{"formula": "Al-doped m-HfO2 (P21/c), 6.25 cat% Al, with 1.56% compensating O vacancies", "case": "clamped to the polar phase's (001) plane at -2% biaxial strain, in its own lowest orientation, one quasi-random Hf30Al2O63 cell", "xc": "r2SCAN+rVV10", "volume per cation site [Å3]": 33.03, "(σxx + σyy)/2 with z along the plane normal, tensile positive [GPa]": -8.4}
{"formula": "wurtzite AlN with substitutional Zn on 12.5% of cations, charge-compensated by N vacancies on 4.17% of the N sublattice", "case": "stress-free, one quasi-random Al42Zn6N46 cell, uniform polarization reversal through the layered hexagonal structure", "xc": "r2SCAN+rVV10", "cell volume per cation at the saddle point [Å3]": 20.08, "axial ratio c/a of the saddle-point configuration": 1.304, "computed band-gap energy (at the transition state) [eV]": 0.5}
{"formula": "wurtzite AlN alloyed with Mg and Ta at 4.17% and 2.08% of the cation sites, respectively", "case": "stress-free, one quasi-random Al45Mg2TaN48 cell, lowest unconstrained path found for polarization reversal in 48 formula units", "xc": "r2SCAN+rVV10", "cell volume per cation at the saddle point [Å3]": 21.45, "axial ratio c/a of the saddle-point configuration": 1.609, "computed band-gap energy (at the transition state) [eV]": 3.2}
{"formula": "lanthanum-doped wurtzite Al0.75Sc0.25N (8.33% of cation sites)", "case": "(0001) film at -3% biaxial strain, one quasi-random Al32Sc12La4N48 cell", "xc": "r2SCAN+rVV10", "volume per cation site [Å3]": 23.14, "lattice parameter ratio c/a": 1.641, "mean wurtzite internal parameter u": 0.3801, "(σxx + σyy)/2 with z along the plane normal, tensile positive [GPa]": -9.8}
{"formula": "wurtzite GaN alloyed with Ca and Zr at 16.7% and 16.7% of the cation sites, respectively", "case": "stress-free, one quasi-random Ga32Ca8Zr8N48 cell, lowest unconstrained path found for polarization reversal in 48 formula units", "xc": "r2SCAN+rVV10", "cell volume per cation at the saddle point [Å3]": 26.27, "axial ratio c/a of the saddle-point configuration": 1.600, "computed band-gap energy (at the transition state) [eV]": 2.0}
{"formula": "antipolar orthorhombic (Pbca) ZrO2 with Y on 6.25% of the cation sites and Ta on 6.25% of the cation sites", "case": "clamped to the polar phase's (001) plane at 0% biaxial strain, in its own lowest orientation, one quasi-random Zr28Y2Ta2O64 cell", "xc": "r2SCAN+rVV10", "volume per cation site [Å3]": 33.70, "(σxx + σyy)/2 with z along the plane normal, tensile positive [GPa]": -0.4}
{"formula": "beryllium-doped wurtzite ZnO (8.33% of cation sites)", "case": "(0001) film at 0% biaxial strain, one quasi-random Zn44Be4O48 cell", "xc": "r2SCAN+rVV10", "volume per cation site [Å3]": 22.41, "lattice parameter ratio c/a": 1.612, "mean wurtzite internal parameter u": 0.3795, "(σxx + σyy)/2 with z along the plane normal, tensile positive [GPa]": 0.0}
{"formula": "boron-doped Ga0.75Sc0.25N, hexagonal BN-like polymorph with planarity enforced, 4.17% cation-site doping", "case": "stress-free, one quasi-random Ga34Sc12B2N48 cell", "xc": "r2SCAN+rVV10", "volume per cation site [Å3]": 22.90, "lattice parameter ratio c/a": 1.391}
{"formula": "wurtzite Al0.67Sc0.33N with O on 12.5% of the anion sites and compensating vacancies on 4.17% of the cation sites", "case": "stress-free, one quasi-random Al30Sc16N42O6 cell", "xc": "r2SCAN+rVV10", "volume per cation site [Å3]": 22.97, "lattice parameter ratio c/a": 1.516, "mean wurtzite internal parameter u": 0.4042}
{"formula": "cubic zinc-blende Ga0.75Sc0.25N with 16.7% of the cations substituted by La", "case": "stress-free, one quasi-random Ga28Sc12La8N48 cell", "xc": "r2SCAN+rVV10", "volume per cation site [Å3]": 26.70}
{"formula": "polar orthorhombic (Pca21) HfO2 with Sc on 6.25% of the cation sites and compensating vacancies on 1.56% of the O sites", "case": "(111) film at +1% biaxial strain, one quasi-random Hf30Sc2O63 cell", "xc": "r2SCAN+rVV10", "volume per cation site [Å3]": 33.52, "average anion off-centring along the polar direction, relative to the fluorite sites [Å]": 0.264, "(σxx + σyy)/2 with z along the plane normal, tensile positive [GPa]": 3.7}
{"formula": "wurtzite GaN with Gd on 16.7% of the cation sites", "case": "(0001) film at +2% biaxial strain, one quasi-random Ga40Gd8N48 cell, uniform polarization reversal through the layered hexagonal structure", "xc": "r2SCAN+rVV10", "remark": "4f levels left out", "cell volume per cation at the saddle point [Å3]": 24.26, "axial ratio c/a of the saddle-point configuration": 1.482, "computed band-gap energy (at the transition state) [eV]": 1.7}
{"formula": "non-polar orthorhombic ZrO2 (space group Pbcn) doped with 37.5 cat.% Sn", "case": "stress-free, one quasi-random Zr20Sn12O64 cell", "xc": "r2SCAN+rVV10", "volume per cation site [Å3]": 36.34}
{"formula": "polar orthorhombic Hf0.5Zr0.5O2 (space group Pca2_1) with 6.25% of the cations replaced by La and 6.25% by Ta", "case": "stress-free, one quasi-random Hf14Zr14La2Ta2O64 cell", "xc": "r2SCAN+rVV10", "volume per cation site [Å3]": 34.12, "average anion off-centring along the polar direction, relative to the fluorite sites [Å]": 0.280}
{"formula": "indium-doped Al0.67Sc0.33N, hexagonal BN-like polymorph with planarity enforced, 4.17% cation-site doping", "case": "stress-free, one quasi-random Al30Sc16In2N48 cell", "xc": "r2SCAN+rVV10", "volume per cation site [Å3]": 22.20, "lattice parameter ratio c/a": 1.253}
{"formula": "halite-structured GaN with a cation-site Mg occupancy of 12.5% and compensating nitrogen vacancies making up 4.17% of the N sublattice", "case": "stress-free, one quasi-random Ga42Mg6N46 cell", "xc": "r2SCAN+rVV10", "volume per cation site [Å3]": 19.04}